MgSc2MnO6 (R-3) by DFT-r2SCAN => hole mass (harmonic mean over directions) 2.384 m_e, largest spin moment on one atom 2.631 μB